According to DFT (PBEsol), the Lu_Mg defect in gamma-Mg2GeO4 (substituted fraction x = 1/8) has a substitution energy E_sub of 0.34 eV.
At the HLE17 level, the Cu2SnS2Se(110) surface in Cmc21 (film 11.6 angstroms in thickness) shows an E_vac − E_VBM of 6.31 eV.
At the HSE06 hybrid DFT level, the (11-20) surface of In5N3As2 in R-3m (6.9 Å film) (remark: doubtful: this k-mesh is coarse for a metal) shows an E_vac − EF of 4.64 eV.
According to LAK, the (0001) surface of SrAg2S2 in P-3m1 (13.8 Å film) (remark: doubtful: it includes the strain energy of another functional's geometry) has a surface formation energy of 0.39 J/m2.
At the DFT (PBEsol) level, the (100) surface of α-WB in I41/amd (4.7 Å film) shows a surface formation energy of 3.96 J/m2.
At the DFT (PBEsol) level, the neutral V_Hg defect (site 3 of 5) in MgHg5SeTe5 in P1 (36-site supercell, all Δμ = 0 relative to the elemental phases) shows a ΔEf of 1.61 eV.
According to rev-vdW-DF2, the (010) surface of Ba2SrPd in Immm (9.1 Å film) (remark: doubtful: it includes the strain energy of another functional's geometry) has a surface formation energy of 0.43 J/m2.
According to HSE06 hybrid DFT, the Hf_Gd defect in GdH2O2Cl in P21/m (substituted fraction x = 1/4) (remark: doubtful: it includes the strain energy of another functional's geometry) has a substitution energy E_sub of 3.10 eV.
At the DFT (PBEsol) level, the Ba4IrCuZn2(11-20) surface in P-6m2 (film 11.1 angstroms in thickness) shows an E_vac − EF of 2.62 eV.
According to PBE0-1/3, Te substituting for S (site 2 of 3) in Cu2MnSiS4 in Pmn21 (1 in 16) has a calculated width of the largest electronic gap close to EF of 3.764 eV, a calculated E_LUMO − E_HOMO of 3.764 eV, a total magnetic moment per cell of 20 μ_B and a maximum atom-resolved spin moment of 4.538 μ_B.
According to optPBE-vdW, the neutral V_Si defect (4-fold site) in Sr2Au4InSi3 in P-4m2 (30-site supercell, all Δμ = 0 relative to the elemental phases) (remark: doubtful: it includes the strain energy of another functional's geometry) has a ΔEf of 0.12 eV.
At the r²SCAN+rVV10 level, the neutral Sc_Fe defect in Sc2FeAu in P4/mmm (32-site supercell, all Δμ = 0 relative to the elemental phases) shows a ΔEf of 0.94 eV.